First-principles data

compound	case	functional	remark	per-cell infrared absorption intensity summed over x and y in the surface plane [km/mol]
amorphous SiO2 with 4.1 OH per nm²	band of the bend of OH bonded to Si (the lower in wavenumber of 2 such; 3 modes per cell) at the reacting site before the step O-H* + O-Ru(C5H5)* → (O)2Ru* + CpH (earlier: RuCp2 binds at O-H and loses Cp as CpH), 1.5 nm² cell	GGA-PBEsol	not checked against measurements; one small patch, and a learned potential made the glass; rough, from few k-points	690